DFT results

Calculations on AgAu3Pb in C2/c with BEEF-vdW (remark: doubtful: it relaxed to a cell whose proportions differ from the given one's by over 8%) yield a DOS within ~0.2 eV of EF of 0.279 states/eV per atom.
Calculations on Mg₆InAl in P4/mmm with LDA yield a DOS within ~0.2 eV of EF of 0.393 states/eV per atom.
Calculations on Sn₂GeSiN₄ in I-42m with r²SCAN yield a DOS within ~0.2 eV of EF of 0.311 states/eV per atom.
With GGA-PBEsol, we obtain for Pd2CuSn in P4/mmm a DOS within ~0.2 eV of EF of 0.380 states/eV per atom, a mean Fermi speed of 6.982 10⁵ m/s, a VRH shear modulus G of 54.07 GPa, a polycrystalline Young's modulus (Hill) of 146.4 GPa, an elastic stiffness coefficient c11 of 214.5 GPa and an elastic stiffness coefficient c12 of 137.9 GPa.
Calculations on YC in P-6m2 with GGA-PBEsol yield a DOS within ~0.2 eV of EF of 1.028 states/eV per atom, a mean Fermi speed of 3.655 10⁵ m/s and a relative energy E_rel (reference: Cmcm structure) of 470.6 meV atom⁻¹.
Calculations on BaAu in Pnma (+0.75% uniaxial strain parallel to [010]) with GGA-PBEsol yield a DOS within ~0.2 eV of EF of 0.624 states/eV per atom, a strain energy of 0.136 meV atom⁻¹ and a tension-positive uniaxial stress of 0.176 GPa.
Calculations on Ti4WIn3 in P4/mmm with GGA-PBEsol yield a DOS within ~0.2 eV of EF of 0.815 states/eV per atom.
Calculations on Cu₃In₂Bi in Amm2 (under 10 GPa) with GGA-PBEsol yield a DOS within ~0.2 eV of EF of 0.322 states/eV per atom.
With LDA, we obtain for InCu₂Sb in P4/mmm a DOS within ~0.2 eV of EF of 0.434 states/eV per atom and a mean Fermi speed of 9.730 10⁵ m/s.
Calculations on WMo₆ in I4/mmm with r²SCAN+rVV10 (remark: doubtful) yield a DOS within ~0.2 eV of EF of 0.505 states/eV per atom.
With SCAN, we obtain for SnPtS₂Te₂ in P2/m (ε_biax = +1.2% in the (001) plane) a DOS within ~0.2 eV of EF of 0.140 states/eV per atom.
Calculations on LaAg₂GeSb in P4/nmm with vdW-DF3-opt1 (remark: doubtful) yield a DOS within ~0.2 eV of EF of 0.163 states/eV per atom.
Calculations on Zr2B3 in Cmcm (-1% uniaxial strain along [001]) with HSE06 yield a DOS within ~0.2 eV of EF of 0.272 states/eV per atom, a strain energy of 1.832 meV atom⁻¹ and a tension-positive uniaxial stress of -5.123 GPa.
With r²SCAN-L, we obtain for CuGePSe in R3m (biaxially strained by +1.5% in the (10-10) plane, cell otherwise fixed) a DOS within ~0.2 eV of EF of 0.164 states/eV per atom and a mean Fermi speed of 3.632 10⁵ m/s.
Calculations on Pd₂NiGa in P4/mmm with MS-B86bl yield a DOS within ~0.2 eV of EF of 0.644 states/eV per atom, a mean Fermi speed of 3.068 10⁵ m/s, an electron spin polarization in an energy window around EF of -63.72 % and a highest spin moment of any atom of 0.657 μB.
Calculations on TaNb₂Mo₃ in P2/m (biaxially strained by -1.5% in the (001) plane, cell otherwise fixed) with GGA-PBEsol yield a DOS within ~0.2 eV of EF of 0.599 states/eV per atom, a strain energy of 13.35 meV atom⁻¹ and a ⟨σ∥⟩ (tension positive) of -8.423 GPa.
With LAK, we obtain for NiAuCu₃In in P-6m2 a DOS within ~0.2 eV of EF of 0.365 states/eV per atom.
With LDA, we obtain for AgCu₄NiSn₂ in Pmm2 a DOS within ~0.2 eV of EF of 0.362 states/eV per atom.
Calculations on MoCu₅ in P-62m (cell parameters taken from MoNi₅) with optB88-vdW yield a DOS within ~0.2 eV of EF of 0.432 states/eV per atom.
With r²SCAN, we obtain for ReTi₂S₂Se₄ in P3m1 a DOS within ~0.2 eV of EF of 0.409 states/eV per atom.
With r²SCAN, we obtain for TiFe₅B₂ in Immm (remark: doubtful) a DOS within ~0.2 eV of EF of 0.371 states/eV per atom, an electron spin polarization in an energy window around EF of 6.77 % and a highest spin moment of any atom of 2.428 μB.
With HSE06+D3(BJ), we obtain for TiMoS₂Se₂ in P3m1 (-1.5% uniaxial strain parallel to [11-20]) a DOS within ~0.2 eV of EF of 0.109 states/eV per atom, a strain energy of 2.407 meV atom⁻¹ and a tension-positive uniaxial stress of -2.824 GPa.
With LAK, we obtain for Ce₂AsCl₂I in P4mm (+1% uniaxial strain parallel to [001]) a DOS within ~0.2 eV of EF of 1.686 states/eV per atom, an electron spin polarization in an energy window around EF of 99.17 % and a highest spin moment of any atom of 1.127 μB.
With SOGGA, we obtain for Ag₇Ge in Fm-3m (ε_biax = -0.5% in the (001) plane) a DOS within ~0.2 eV of EF of 0.270 states/eV per atom, a strain energy of 0.215 meV atom⁻¹ and a ⟨σ∥⟩ (tension positive) of -0.442 GPa.
Calculations on PbCdSnTe3 in P3m1 (+1.2% biaxial strain in the (0001) plane) with GGA-PBEsol yield a DOS within ~0.2 eV of EF of 0.080 states/eV per atom, a strain energy of 1.607 meV atom⁻¹ and a ⟨σ∥⟩ (tension positive) of 0.713 GPa.
With GGA-PBEsol, we obtain for Ru2AgCu5 in P3m1 (-3% uniaxial strain along [0001]) a DOS within ~0.2 eV of EF of 0.807 states/eV per atom, a strain energy of 9.284 meV atom⁻¹ and a tension-positive uniaxial stress of -7.753 GPa.
With optPBE-vdW, we obtain for Ti₆NiAl in Pm-3 (biaxially strained by +1% in the (001) plane, cell otherwise fixed) a DOS within ~0.2 eV of EF of 1.468 states/eV per atom, a strain energy of 2.054 meV atom⁻¹ and a ⟨σ∥⟩ (tension positive) of 2.569 GPa.
With r²SCAN, we obtain for Hf2TaWC4 in C2/m a DOS within ~0.2 eV of EF of 0.302 states/eV per atom.
With HSE06, we obtain for Hf4ZrN4 in I4/m (-1% biaxial strain in the (001) plane) (remark: doubtful: the average over energy may be far from the value at the Fermi level itself, and can even change the other way) a DOS within ~0.2 eV of EF of 0.366 states/eV per atom.
Calculations on BaScCoO₆ in P312 (cell parameters taken from BaScIrO₆) with GGA-PBEsol yield a DOS within ~0.2 eV of EF of 0.611 states/eV per atom, an electron spin polarization in an energy window around EF of -99.89 % and a highest spin moment of any atom of 1.540 μB.
With HSE06, we obtain for ScSb in P63/mmc a DOS within ~0.2 eV of EF of 0.134 states/eV per atom.
Calculations on Sn₄Ge₃Si₃ in Imm2 (biaxially strained by -4.5% in the (001) plane, cell otherwise fixed) with r²SCAN yield a DOS within ~0.2 eV of EF of 0.050 states/eV per atom, a strain energy of 55.75 meV atom⁻¹ and a ⟨σ∥⟩ (tension positive) of -8.137 GPa.